First-principles data

r²SCAN+rVV10 shifted to the HSE06 gap run on Sr3Sc2O5Br2 in I4/mmm, no. 139 finished: photon energy hν at the 1 per micron onset of direct absorption = 6.02 eV, calculated absorption edge offset above E_g = 0.22 eV, photon energy hν at the 10 per micron onset of direct absorption = 6.54 eV, direct optical absorption coefficient α at λ = 589 nm = 0.00 per μm, photovoltaic efficiency limit of a 0.5 μm film from direct optical transitions = 0.0 %
r²SCAN shifted to the HSE06 gap run on Y2O3 in P21/m, no. 11 finished: photon energy hν at the 1 per micron onset of direct absorption = 5.78 eV, calculated absorption edge offset above E_g = 0.56 eV, photon energy hν at the 10 per micron onset of direct absorption = 6.33 eV, direct optical absorption coefficient α at λ = 589 nm = 0.00 per μm, photovoltaic efficiency limit of a 0.5 μm film from direct optical transitions = 0.0 %
r²SCAN+rVV10 shifted to the HSE06 gap run on C13H12F3IN2 in P-1, no. 2 finished: photon energy hν at the 1 per micron onset of direct absorption = 4.43 eV, calculated absorption edge offset above E_g = 0.05 eV, photon energy hν at the 10 per micron onset of direct absorption = 4.53 eV, direct optical absorption coefficient α at λ = 589 nm = 0.00 per μm, photovoltaic efficiency limit of a 0.5 μm film from direct optical transitions = 0.0 %
r²SCAN shifted to the HSE06 gap run on Sr5Ta4O15 in P-3c1, no. 165 finished: photon energy hν at the 1 per micron onset of direct absorption = 5.14 eV, calculated absorption edge offset above E_g = 0.21 eV, photon energy hν at the 10 per micron onset of direct absorption = 5.53 eV, direct optical absorption coefficient α at λ = 589 nm = 0.00 per μm, photovoltaic efficiency limit of a 0.5 μm film from direct optical transitions = 0.0 %
r²SCAN shifted to the HSE06 gap run on Rb2SrThO4 in P2/m finished: photon energy hν at the 1 per micron onset of direct absorption = 4.84 eV, calculated absorption edge offset above E_g = 0.34 eV, photon energy hν at the 10 per micron onset of direct absorption = 5.70 eV, direct optical absorption coefficient α at λ = 589 nm = 0.00 per μm, photovoltaic efficiency limit of a 0.5 μm film from direct optical transitions = 0.0 %
r²SCAN shifted to the HSE06 gap run on RaTaF7 in P21/m finished: photon energy hν at the 1 per micron onset of direct absorption = 8.11 eV, calculated absorption edge offset above E_g = 0.11 eV, photon energy hν at the 10 per micron onset of direct absorption = 8.66 eV, direct optical absorption coefficient α at λ = 589 nm = 0.00 per μm, photovoltaic efficiency limit of a 0.5 μm film from direct optical transitions = 0.0 %
r²SCAN+rVV10 shifted to the HSE06 gap run on Cs3La2CeS6 in C2/m finished: photon energy hν at the 1 per micron onset of direct absorption = 3.20 eV, calculated absorption edge offset above E_g = 0.31 eV, photon energy hν at the 10 per micron onset of direct absorption = 5.21 eV, direct optical absorption coefficient α at λ = 589 nm = 0.00 per μm, photovoltaic efficiency limit of a 0.5 μm film from direct optical transitions = 2.3 %
r²SCAN+rVV10 shifted to the HSE06 gap run on V3O6(AsO4) in P-4m2 finished: photon energy hν at the 1 per micron onset of direct absorption = 3.16 eV, calculated absorption edge offset above E_g = 0.13 eV, photon energy hν at the 10 per micron onset of direct absorption = 3.98 eV, direct optical absorption coefficient α at λ = 589 nm = 0.00 per μm, photovoltaic efficiency limit of a 0.5 μm film from direct optical transitions = 3.1 %